First-principles data

Ga6PNAs3Sb in Cm, -1% biaxial strain in the (010) plane
functional: MACE-MPA-0 (machine-learned potential)
energy relative to the unstrained structure: 1.686 meV atom⁻¹
mean in-plane normal stress in the tension-positive convention: -1.261 GPa

ordered Cd0.5Zn0.5O in P3m1, -2.25% biaxial strain in the (0001) plane, other dimensions held
functional: DFT (PBE)
energy relative to the unstrained structure: 10.87 meV atom⁻¹
mean in-plane normal stress in the tension-positive convention: -5.404 GPa

NbTi3O8 in Immm, -1% biaxial strain in the (001) plane
functional: PET-OMat-S (machine-learned potential)
energy relative to the unstrained structure: 3.730 meV atom⁻¹
mean in-plane normal stress in the tension-positive convention: -5.589 GPa

Cu2Al3 in Immm, +1.6% uniaxial strain along [100]
functional: EAM (force field)
energy relative to the unstrained structure: 2.222 meV atom⁻¹
axial stress under uniaxial loading (tensile positive): 3.356 GPa

InAlPAs in R3m, +2% biaxial strain in the (0001) plane, other dimensions held
functional: GFN1-xTB (tight binding)
energy relative to the unstrained structure: 8.181 meV atom⁻¹
mean in-plane normal stress in the tension-positive convention: 2.655 GPa

Nb3Te4 in P63/m, -1% uniaxial strain along [1-100]
functional: SevenNet-0 (machine-learned potential)
energy relative to the unstrained structure: 0.469 meV atom⁻¹
axial stress under uniaxial loading (tensile positive): -0.565 GPa

TiSiC2 in P3m1, +3% uniaxial strain along [1-100]
functional: PET-OMAD-S (machine-learned potential)
energy relative to the unstrained structure: 8.330 meV atom⁻¹
axial stress under uniaxial loading (tensile positive): 7.597 GPa

SnPbCd2Zn4Te8 in Pm, +1.2% biaxial strain in the (010) plane
functional: DFT (PBE)
energy relative to the unstrained structure: 1.253 meV atom⁻¹
mean in-plane normal stress in the tension-positive convention: 0.534 GPa

CuPt-ordered Ga2PAs in R3m, +1% uniaxial strain along [11-20]
functional: PET-OMAD-S (machine-learned potential)
energy relative to the unstrained structure: 0.638 meV atom⁻¹
axial stress under uniaxial loading (tensile positive): 0.999 GPa

CoPt4Pd3Si8 in Pm, +3.6% uniaxial strain along [100]
functional: PET-OMat-S (machine-learned potential)
energy relative to the unstrained structure: 6.462 meV atom⁻¹
axial stress under uniaxial loading (tensile positive): 3.796 GPa

O1-NiO2 in P-3m1, +1.5% biaxial strain in the (0001) plane
functional: PBE+D3(BJ)
energy relative to the unstrained structure: 5.103 meV atom⁻¹
mean in-plane normal stress in the tension-positive convention: 5.537 GPa

MoSeTe in P-3m1, +3% biaxial strain in the (0001) plane
functional: DFT-LDA
energy relative to the unstrained structure: 23.45 meV atom⁻¹
mean in-plane normal stress in the tension-positive convention: 5.487 GPa